Computed values

LaCu3O4 (Pm-3n); r2SCAN; formation enthalpy: -1.58 eV atom⁻¹
Cs2MgF4 (I4/mmm); HSE06; calculated min. direct gap: 8.60 eV